DFT results

Within PBEsol on HSE06 geometries, N on Ge's site next to a vacancy of Ge in diamond-cubic Ge in Fd-3m (at the measured lattice, charge -2, spin 1/2, about Cs symmetry, nucleus: Ge with 4 Ge at 2.46 to 2.50 Å, 4.44 Å from the atom with the most spin, mean of 2 alike) (remark: probably depends on the cell's size; sensitive to the k-mesh; the isotropic part lacks core polarization) is found to have an isotropic ⁷³Ge hyperfine coupling a of -6.63 MHz and an axial ⁷³Ge hyperfine coupling b (A∥ = a + 2b) of -0.89 MHz.
Within DD-PBE0 on HSE06 geometries, Co on the Si site (Co_Si) in zinc-blende SiGe in F-43m (an ordered alloy, charge -1, spin 1, about Cs symmetry, nucleus: Ge with 1 Co at 2.36 Å and 3 Si at 2.39 to 2.40 Å, 2.36 Å from the atom with the most spin) (remark: the isotropic part lacks core polarization) is found to have an isotropic ⁷³Ge hyperfine coupling a of -16.3 MHz and an axial ⁷³Ge hyperfine coupling b (A∥ = a + 2b) of -1.51 MHz.
Within PBEsol on HSE06 geometries, a Ga–Ga defect pair (Ga_Ge–Ga_Ge) in tetragonal germanium dioxide (charge 0, spin 1, about Cs symmetry, nucleus: Ge with 6 O at 1.82 to 1.93 Å, 1.93 Å from the atom with the most spin) (remark: not a gapped ground state in this method; the isotropic part lacks core polarization) is found to have an isotropic ⁷³Ge hyperfine coupling a of 4.92 MHz and an axial ⁷³Ge hyperfine coupling b (A∥ = a + 2b) of 0.09 MHz.
Within PBEsol on HSE06 geometries, Ga on Al's site next to Ge on Al's site in wurtzite AlN in P63mc (charge 0, spin 1/2, about Cs symmetry, nucleus: Ge with 4 N at 1.96 to 1.99 Å, part of the defect and with the most spin) (remark: this charge is never the stable one; the isotropic part lacks core polarization) is found to have an isotropic ⁷³Ge hyperfine coupling a of -511 MHz and an axial ⁷³Ge hyperfine coupling b (A∥ = a + 2b) of -5.20 MHz.
Within HSE06, a Ge–Ca defect pair (Ge_Al–Ca_Al) in alpha-alumina in R-3c (charge +2, spin 1, about C1 symmetry, nucleus: Ge with 6 O at 1.87 to 1.93 Å, part of the defect, 5.3 Å from the atom with the most spin) (remark: the isotropic part lacks core polarization) is found to have an isotropic ⁷³Ge hyperfine coupling a of 0.12 MHz and an axial ⁷³Ge hyperfine coupling b (A∥ = a + 2b) of -0.02 MHz.